Calculated properties

Compound & Case & Functional & Remark & Result \\
\hline
amorphous Si3N4 surface with 4.3 NH2 nm⁻² and 4.3 NH nm⁻² & reaction N-H* + HfCp(NMe2)3 → N-Hf(C5H5)(NMe2)2* + HNMe2 (HfCp(NMe2)3 = (cyclopentadienyl)tris(dimethylamido)hafnium) at a full inhibitor layer of butylamine (bound by BuNH2 → C4H11N*; 1.7 per nm²), supercell area 1.16 nm², p_gas = 10 Pa & transition-state theory on r2SCAN+rVV10 & not checked against measurements; an unconfirmed saddle; its edge-sharing tetrahedra may be unusually reactive; one patch of a glass that a learned potential made; the slab has a lower form; with estimated vibrations & log10 of the frequency factor for reaction of the adsorbed molecule in s⁻¹ at 250 °C 10.4; decadic logarithm of the rate coefficient in s⁻¹ for reaction out of the adsorbed state at 250 °C 0.4 \\
a-SiO2 with a surface OH coverage of 4.1 per nm² & reaction O-H* + MoCl5 → O-MoCl4* + HCl at a full inhibitor layer of butyltrihydroxysilane (bound by Si(nBu)(OH)3 + H* → SiC4H11O2* + H2O; 2.8 per nm²), supercell area 1.45 nm², p_gas = 10 Pa & transition-state theory on r2SCAN+rVV10 & not checked against measurements; one patch of a glass that a learned potential made; the slab has a lower form; with estimated vibrations & log10 of the frequency factor for reaction of the adsorbed molecule in s⁻¹ at 400 °C 13.1; decadic logarithm of the rate coefficient in s⁻¹ for reaction out of the adsorbed state at 400 °C 0.1 \\
clean Mo(110) & reaction Mo(PhEt)2 → Mo(PhEt)* + PhEt* (Mo(PhEt)2 = bis(ethylbenzene)molybdenum) at a full inhibitor layer of butanethiol (bound by BuSH → C4H9S* + ½ H2; 5.9 per nm²), less one molecule per cell,, supercell area 1.54 nm², p_gas = 10 Pa & transition-state theory on r2SCAN+rVV10 & not checked against measurements; from a constrained structure, not a true saddle; the inhibitors move aside, over an unknown barrier; with estimated vibrations & log10 of the frequency factor for reaction of the adsorbed molecule in s⁻¹ at 250 °C 13.7; decadic logarithm of the rate coefficient in s⁻¹ for reaction out of the adsorbed state at 250 °C -68.7 \\
a-Al2O3 with a surface OH coverage of 7.2 per nm² & reaction MoCl5 → MoCl4* + Cl* at a full inhibitor layer of butanoic acid (bound by nPrCOOH + OH* → C4H7O2* + H2O; 4.5 per nm²), supercell area 1.11 nm², p_gas = 10 Pa & transition-state theory on r2SCAN+rVV10 & not checked against measurements; from a constrained structure, not a true saddle; one patch of a glass that a learned potential made; the slab has a lower form; with estimated vibrations & log10 of the frequency factor for reaction of the adsorbed molecule in s⁻¹ at 400 °C 10.3; decadic logarithm of the rate coefficient in s⁻¹ for reaction out of the adsorbed state at 400 °C -12.5 \\
bare Ru(0001) & reaction [C4H7O]* + Ru(dmbd)(CO)3 → [C4H7O]Ru(dmbd)(CO)2* + CO (Ru(dmbd)(CO)3 = tricarbonyl(2,3-dimethylbutadiene)ruthenium) at a full inhibitor layer of butanal (bound by butanal → C4H7O* + ½ H2; 3.8 per nm²), less one molecule per cell,, 1.57 nm² cell, gas at 10 Pa & transition-state theory on r2SCAN+rVV10 & not checked against measurements; a spectator ligand has slipped on or left its metal; with estimated vibrations & log10 of the frequency factor for reaction of the adsorbed molecule in s⁻¹ at 250 °C 13.1; decadic logarithm of the rate coefficient in s⁻¹ for reaction out of the adsorbed state at 250 °C 3.8 \\
clean Cu(111) & reaction RuO4 → RuO4* (between the inhibitors) at a full inhibitor layer of butanoic acid (bound by nPrCOOH → C4H7O2* + ½ H2; 6.1 per nm²), supercell area 1.48 nm², p_gas = 10 Pa & transition-state theory on r2SCAN+rVV10 & not checked against measurements; from a constrained structure, not a true saddle; the adsorbed precursor is ionized, so this holds only at about one per cell; the inhibitors move aside, over an unknown barrier; the top may be a constrained point on the way into the layer; with estimated vibrations & log10 of the frequency factor for reaction of the adsorbed molecule in s⁻¹ at 250 °C 12.1; decadic logarithm of the rate coefficient in s⁻¹ for reaction out of the adsorbed state at 250 °C -3.5 \\